DFT results

r2SCAN+rVV10 on r2SCAN geometries gives cleavage on the (100) plane of TaN (space group Fm$\bar{3}$m) (cut between atomic planes 2.20 Å apart, with Ta and N outermost on both sides, reconstructed in a cell of 4.40 × 4.40 Å) (remark: not checked against measurements; in r2SCAN the structure is unstable, or nearly so, even before it's strained; may depend on the slab's thickness; r2SCAN probably overstates the clean faces' magnetism) a work of cleavage into two relaxed surfaces with the energetically most favourable structure found at the r2SCAN level of 2.37 J/m².
r2SCAN+rVV10 on r2SCAN geometries predicts that cleavage through a sheet of Se on Cu sites in the (111) plane of Cu (space group Fm-3m) (4.52 Se per nm² or 1 per 4 primitive cells of the plane, neutral cell, cut between atomic planes 2.06 Å apart) (remark: not checked against measurements) has a relaxed work of separation W$_{sep}$ (both surfaces combined) of 2.31 J/m².
HSE06 on r2SCAN geometries predicts that cleavage on the (100) plane of PbS (space group Fm$\bar{3}$m) (cut between atomic planes 2.99 Å apart, with Pb and S outermost on both sides) (remark: not checked against measurements; may depend on the slab's thickness) has a relaxed W$_{sep}$ (1×1 cell, total for the two surfaces) of 0.348 J/m².
PBEsol on rescaled r2SCAN geometries predicts that cleavage on the (311) plane of MgO (space group Fm-3m) (cut between atomic planes 0.63 Å apart, with O outermost on one side and Mg on the other) (remark: not checked against measurements; may depend on the slab's thickness) has a relaxed W$_{sep}$ (1×1 cell, total for the two surfaces) of 6.85 J/m² and a rigid decohesion energy (sum over both surfaces, no relaxation) of 7.53 J/m².
r2SCAN on rescaled PBEsol geometries gives cleavage through a sheet of Mo on Co sites in the (0001) plane of Co (space group P6$_3$/mmc) (4.78 Mo per nm² or 1 per 4 primitive cells of the plane, neutral cell, cut between atomic planes 1.98 Å apart) (remark: not checked against measurements) a relaxed work of separation W$_{sep}$ (both surfaces combined) of 4.42 J/m².
r2SCAN+rVV10 on r2SCAN geometries gives cleavage on the (111) plane of Al (space group Fm$\bar{3}$m) (cut between atomic planes 2.30 Å apart) (remark: not checked against measurements) a relaxed W$_{sep}$ (1×1 cell, total for the two surfaces) of 2.20 J/m², a rigid decohesion energy (sum over both surfaces, no relaxation) of 2.20 J/m² and a rigid-block cohesive strength estimated at the separation of maximum traction in r2SCAN of 14.1 GPa.
RPBE on rescaled r2SCAN geometries gives cleavage on the (111) plane of NiAl (space group Pm$\bar{3}$m) (with a stepped cut in a cell of 4.05 × 7.01 Å) (remark: not checked against measurements) a work of cleavage into two relaxed surfaces with the energetically most favourable structure found at the r2SCAN level of 3.47 J/m².
r2SCAN+rVV10 on r2SCAN geometries predicts that cleavage on the (110) plane of GaAs (space group F$\bar{4}$3m) (cut between atomic planes 2.00 Å apart, with Ga and As outermost on both sides) (remark: not checked against measurements) has a relaxed W$_{sep}$ (1×1 cell, total for the two surfaces) of 1.709 J/m², a rigid decohesion energy (sum over both surfaces, no relaxation) of 2.77 J/m² and a rigid-block cohesive strength estimated at the separation of maximum traction in r2SCAN of 17.3 GPa.
RPBE on rescaled r2SCAN geometries gives cleavage on the (211) plane of NbC (space group Fm$\bar{3}$m) (a cut that shares one atomic plane's atoms between the two sides, with C outermost on one side and Nb on the other) (remark: not checked against measurements; may be of another magnetic state; may depend on the slab's thickness) a relaxed W$_{sep}$ (1×1 cell, total for the two surfaces) of 4.87 J/m².
r2SCAN+rVV10 on r2SCAN geometries predicts that cleavage on the (101) plane of MgF$_2$ (space group P4$_2$/mnm) (rutile-type structure, cut between atomic planes 1.00 Å apart, with F outermost on both sides) (remark: not checked against measurements) has a relaxed W$_{sep}$ (1×1 cell, total for the two surfaces) of 2.07 J/m², a rigid decohesion energy (sum over both surfaces, no relaxation) of 2.39 J/m² and a rigid-block cohesive strength estimated at the separation of maximum traction in r2SCAN of 18.8 GPa.
RPBE on rescaled r2SCAN geometries gives cleavage on the (311) plane of TiC (space group Fm$\bar{3}$m) (cut between atomic planes 0.65 Å apart, with C outermost on one side and Ti on the other) (remark: not checked against measurements; may depend on the slab's thickness) a relaxed W$_{sep}$ (1×1 cell, total for the two surfaces) of 5.18 J/m².
r2SCAN+rVV10 on r2SCAN geometries gives cleavage on the (010) plane of HfO$_2$ (space group P2$_1$/c) (baddeleyite structure, axes a < b < c, β = 100°, cut between atomic planes 0.08 Å apart, with O outermost on both sides) (remark: not checked against measurements; may depend on the slab's thickness; the slab may have begun to change phase, so it may depend on the thickness) a relaxed W$_{sep}$ (1×1 cell, total for the two surfaces) of 3.78 J/m².
HSE06 on r2SCAN geometries gives cleavage on the (-201) plane of Ga$_2$O$_3$ (space group C2/m) (β-gallia-type structure, axes b < c < a, β = 104°, a corrugated cut whose sides interlock by 0.03 Å, with Ga outermost on both sides) (remark: not checked against measurements) a relaxed W$_{sep}$ (1×1 cell, total for the two surfaces) of 1.685 J/m².
RPBE on rescaled r2SCAN geometries gives cleavage through a sheet of Be on Ru sites in the (0001) plane of Ru (space group P6$_3$/mmc) (3.95 Be per nm² or 1 per 4 primitive cells of the plane, neutral cell, cut between atomic planes 2.13 Å apart) (remark: not checked against measurements) a relaxed work of separation W$_{sep}$ (both surfaces combined) of 4.44 J/m².
PBEsol on rescaled r2SCAN geometries predicts that cleavage on the (111) plane of TiN (space group Fm$\bar{3}$m) (cut between atomic planes 1.22 Å apart, with N outermost on one side and Ti on the other) (remark: not checked against measurements) has a relaxed W$_{sep}$ (1×1 cell, total for the two surfaces) of 7.69 J/m², a rigid decohesion energy (sum over both surfaces, no relaxation) of 10.62 J/m² and a rigid-block cohesive strength estimated at the separation of maximum traction in r2SCAN of 68.4 GPa.
DFT (r2SCAN) predicts that cleavage on the (001) plane of MoSi$_2$ (space group I4/mmm) (C11b structure, cut between atomic planes 1.33 Å apart, with Si outermost on both sides) (remark: not checked against measurements) has a relaxed W$_{sep}$ (1×1 cell, total for the two surfaces) of 4.92 J/m², a rigid decohesion energy (sum over both surfaces, no relaxation) of 5.03 J/m², a critical cleavage stress σ$_c$ for rigid separation of 35.5 GPa, a separation δ at maximum traction of 0.6 Å and a rigid separation energy per cut bond of 0.54 eV.
r2SCAN+rVV10 on r2SCAN geometries gives cleavage on the (110) plane of TiO$_2$ (space group P4$_2$/mnm) (rutile-type structure, cut between atomic planes 0.71 Å apart, with O outermost on both sides) (remark: not checked against measurements; may depend on the slab's thickness) a relaxed W$_{sep}$ (1×1 cell, total for the two surfaces) of 2.02 J/m².
RPBE on rescaled r2SCAN geometries predicts that cleavage on the (110) plane of RuSi (space group Pm$\bar{3}$m) (cut between atomic planes 2.06 Å apart, with Ru and Si outermost on both sides) (remark: not checked against measurements) has a relaxed W$_{sep}$ (1×1 cell, total for the two surfaces) of 2.87 J/m², a rigid decohesion energy (sum over both surfaces, no relaxation) of 3.14 J/m² and a rigid-block cohesive strength estimated at the separation of maximum traction in r2SCAN of 27.4 GPa.
r2SCAN on rescaled PBEsol geometries gives cleavage through a sheet of Ni on Fe sites in the (110) plane of Fe (space group Im-3m) (4.55 Ni per nm² or 1 per 4 primitive cells of the plane, neutral cell, cut between atomic planes 1.97 Å apart) (remark: not checked against measurements) a relaxed work of separation W$_{sep}$ (both surfaces combined) of 4.93 J/m².
r2SCAN+rVV10 on r2SCAN geometries gives cleavage on the (0001) plane of WC (space group P$\bar{6}$m2) (WC-type structure, cut between atomic planes 1.42 Å apart, with C outermost on one side and W on the other) (remark: not checked against measurements) a relaxed W$_{sep}$ (1×1 cell, total for the two surfaces) of 10.76 J/m², a rigid decohesion energy (sum over both surfaces, no relaxation) of 13.17 J/m² and a rigid-block cohesive strength estimated at the separation of maximum traction in r2SCAN of 100.5 GPa.
RPBE predicts that the C54 TiSi2(001) / about 10 Å of melt-quenched TaN / C54 TiSi2(001) junction (the lowest in energy of 3 small samples, listed from the bottom up, close-packed rows parallel, with a the shortest axis and c the longest) (remark: the same calculation in r2SCAN missed its lab check; a learned potential made the glass; the parted faces rebuild) has a work of separation after relaxation at the weakest rigid cleavage plane of 2.55 J/m².
HSE06 on r2SCAN geometries predicts that cleavage on the (01-12) plane of AlN (space group P6$_3$mc) (wurtzite structure, with a stepped cut in a cell of 6.21 × 7.96 Å at 67°) (remark: not checked against measurements; may depend on the slab's thickness) has a work of cleavage into two relaxed surfaces with the energetically most favourable structure found at the r2SCAN level of 6.16 J/m².
HSE06 on r2SCAN geometries predicts that cleavage on the (100) plane of LiF (space group Fm-3m) (cut between atomic planes 1.99 Å apart, with Li and F outermost on both sides) (remark: not checked against measurements) has a relaxed W$_{sep}$ (1×1 cell, total for the two surfaces) of 0.635 J/m².
RPBE on rescaled r2SCAN geometries predicts that cleavage on the (001) plane of HfSi$_2$ (space group Cmcm) (C49 structure, axes c < a < b, cut between atomic planes 1.82 Å apart, with Hf and Si outermost on both sides) (remark: not checked against measurements) has a relaxed W$_{sep}$ (1×1 cell, total for the two surfaces) of 2.55 J/m², a rigid decohesion energy (sum over both surfaces, no relaxation) of 2.92 J/m² and a rigid-block cohesive strength estimated at the separation of maximum traction in r2SCAN of 27.0 GPa.
r2SCAN+rVV10 on r2SCAN geometries predicts that cleavage on the (110) plane of RuAl (space group Pm$\bar{3}$m) (cut between atomic planes 2.11 Å apart, with Ru and Al outermost on both sides) (remark: not checked against measurements; r2SCAN probably overstates the clean faces' magnetism) has a relaxed W$_{sep}$ (1×1 cell, total for the two surfaces) of 5.45 J/m², a rigid decohesion energy (sum over both surfaces, no relaxation) of 5.46 J/m² and a rigid-block cohesive strength estimated at the separation of maximum traction in r2SCAN of 36.7 GPa.
DFT (r2SCAN) predicts that cleavage on the (110) plane of CaF$_2$ (space group Fm$\bar{3}$m) (fluorite-type structure, cut between atomic planes 1.92 Å apart, with Ca and F outermost on both sides) (remark: not checked against measurements) has a relaxed W$_{sep}$ (1×1 cell, total for the two surfaces) of 1.486 J/m², a rigid decohesion energy (sum over both surfaces, no relaxation) of 1.738 J/m², a critical cleavage stress σ$_c$ for rigid separation of 12.3 GPa, a separation δ at maximum traction of 0.49 Å and a rigid separation energy per cut bond of 0.28 eV.
DFT (r2SCAN) gives cleavage through a sheet of Ru on Pt sites in the (111) plane of Pt (space group Fm$\bar{3}$m) (3.72 Ru per nm² or 1 per 4 primitive cells of the plane, neutral cell, cut between atomic planes 2.27 Å apart) (remark: not checked against measurements; a lower, probably false magnetic state was set aside) a relaxed work of separation W$_{sep}$ (both surfaces combined) of 3.71 J/m².